Computed values

Within r2SCAN+rVV10, an NbOI2-type monolayer of NbOCl2 (at +2% strain along the halogen-bridged axis with the other axis held, uniform polarization reversal at fixed lattice, s is the path length over all atoms) (remark: not checked against measurements) is found to have a polar displacement of the metals along the metal-oxygen chain axis at s = 0.05 Å of 0.10 Å, a polar displacement of the metals along the metal-oxygen chain axis at s = 0.08 Å of 0.09 Å, a polar displacement of the metals along the metal-oxygen chain axis at s = 0.14 Å of 0.05 Å, a polar displacement of the metals along the metal-oxygen chain axis at s = 0.21 Å of 0.01 Å and a polar displacement of the metals along the metal-oxygen chain axis at s = 0.25 Å of 0.00 Å.